Computed values

potassium erbium oxide (KErO<sub>2</sub>) in R-3m, No. 166 was studied in DFT-r2SCAN, where its electronic permittivity equals 3.34, its ionic permittivity equals 9.76, its refractive index equals 1.83, its birefringence equals 0.131, its reflectance below the gap equals 0.086 and its electronic polarisability equals 6.51 Å³ per formula unit.

MnSe<sub>2</sub>O<sub>5</sub> in C2/c, No. 15 was studied in r2SCAN+U and HSE06, where its electronic permittivity equals 3.47, its ionic permittivity equals 6.55, its refractive index equals 1.86, its birefringence equals 0.250, its reflectance below the gap equals 0.091 and its electronic polarisability equals 12.3 Å³ per formula unit.

Within DFT-HSE06, Fe(CO<sub>3</sub>)(O<sub>2</sub>) in P1, No. 1 is found to have an electronic permittivity of 4.48, a refractive index of 2.12, a birefringence of 0.646, a reflectance below the gap of 0.128 and an electronic polarisability of 9.57 Å³ per formula unit.

yttrium scandium oxide (Y<sub>7</sub>ScO<sub>12</sub>) in C2/c, No. 15 was studied in DFT-HSE06, where its electronic permittivity equals 3.56, its refractive index equals 1.89, its birefringence equals 0.003, its reflectance below the gap equals 0.094 and its electronic polarisability equals 31.9 Å³ per formula unit.

rubidium manganese bromide (Rb<sub>4</sub>MnBr<sub>6</sub>) in R-3c, No. 167 was studied in r2SCAN+U+rVV10 and HSE06, where its electronic permittivity equals 2.76, its ionic permittivity equals 3.00, its refractive index equals 1.66, its birefringence equals 0.002, its reflectance below the gap equals 0.062 and its electronic polarisability equals 34.0 Å³ per formula unit.

Within r2SCAN and r2SCAN+rVV10, Nb<sub>3</sub>TeI<sub>7</sub> in P3m1, No. 156 is found to have an electronic permittivity of 8.49, an ionic permittivity of 1.34, a refractive index of 2.91, a birefringence of 0.337, a reflectance below the gap of 0.239 and an electronic polarisability of 60.3 Å³ per formula unit.

Sr<sub>6</sub>ScAl(BO<sub>3</sub>)<sub>6</sub> in R-3, No. 148 was studied in DFT-r2SCAN, where its electronic permittivity equals 3.07, its ionic permittivity equals 7.03, its refractive index equals 1.75, its birefringence equals 0.018, its reflectance below the gap equals 0.075 and its electronic polarisability equals 36.7 Å³ per formula unit.

Within DFT-HSE06, strontium manganese niobium oxide (Sr<sub>3</sub>Mn<sub>2</sub>NbO<sub>9</sub>) in P-3m1, No. 164 is found to have an electronic permittivity of 7.80, a refractive index of 2.79, a birefringence of 0.050, a reflectance below the gap of 0.223 and an electronic polarisability of 29.7 Å³ per formula unit.

Within DFT-HSE06, Mg4GeSi in P4/mmm is found to have an electronic permittivity of 13.2, a refractive index of 3.63, a birefringence of 0.001, a reflectance below the gap of 0.322 and an electronic polarisability of 24.5 Å³ per formula unit.

barium copper vanadium oxide (BaCu<sub>2</sub>V<sub>2</sub>O<sub>8</sub>) in I-42d, No. 122 was studied in r2SCAN and HSE06, where its electronic permittivity equals 4.17, its ionic permittivity equals 7.98, its refractive index equals 2.04, its birefringence equals 0.012, its reflectance below the gap equals 0.117 and its electronic polarisability equals 20.4 Å³ per formula unit.

RhSeF in C2/m, No. 12 was studied in r2SCAN and r2SCAN+rVV10, where its electronic permittivity equals 8.20, its ionic permittivity equals 4.29, its refractive index equals 2.86, its birefringence equals 1.010, its reflectance below the gap equals 0.233 and its electronic polarisability equals 8.44 Å³ per formula unit.

Within DFT-r2SCAN, alpha-BaCu<sub>2</sub>Se<sub>2</sub> is found to have an electronic permittivity of 8.97, an ionic permittivity of 7.74, a refractive index of 2.99, a birefringence of 0.210, a reflectance below the gap of 0.249 and an electronic polarisability of 18.8 Å³ per formula unit.